DFT results

Compound; Case; Theory; Remark; Result
amorphous SiOₓ with x = 1.5 (modelled as Si44O66); one He atom; r²SCAN on r²SCAN+rVV10 geometries; "not checked against measurements; the glass is a bond-switching model"; E_sol (most stable site, vs. free gas, < 0 if bound, median of 5 cells) 0.00 eV
a-Ga2O3; one Ne atom; PBE0-D3(BJ) on r²SCAN+rVV10 geometries; "not checked against measurements; a learned potential made the glass"; E_sol (most stable site, vs. free gas, < 0 if bound, median of 5 cells) 0.28 eV
amorphous Y2Si2O7; one Ne atom; r²SCAN on r²SCAN+rVV10 geometries; "not checked against measurements; a learned potential made the glass"; E_sol (most stable site, vs. free gas, < 0 if bound, median of 5 cells) 0.11 eV
Si22C22O33H66 supercell representing low-k OSG (SiCOH) with one terminal methyl per Si; one Cl2 molecule; rev-vdW-DF2 on r²SCAN+rVV10 geometries; "not checked against measurements; the glass is a bond-switching model; for the intact gas, which may also react with the glass"; E_sol (most stable site, vs. free gas, < 0 if bound, median of 5 cells) -0.32 eV
a-As2Se3; one NH3 molecule; PBE0-D3(BJ) on r²SCAN+rVV10 geometries; "not checked against measurements; a learned potential made the glass; in some cells counted from a lower form of the glass"; E_sol (most stable site, vs. free gas, < 0 if bound, median of 5 cells) -0.64 eV
a-InGaZnO4; one Ne atom; r²SCAN+rVV10; "not checked against measurements; a learned potential made the glass"; "E_sol (most stable site, vs. free gas, < 0 if bound, median of 5 cells) 0.47 eV; ZPE-corrected solution energy at the most stable site (relative to the free gas, negative if bound, median of 5 cells) 0.50 eV"
amorphous SiO2 with one OH group per six Si atoms (Si36O75H6 model); one Cl2 molecule; PBE0-D3(BJ) on r²SCAN+rVV10 geometries; "not checked against measurements; the glass is a bond-switching model"; E_sol (most stable site, vs. free gas, < 0 if bound, median of 5 cells) -0.49 eV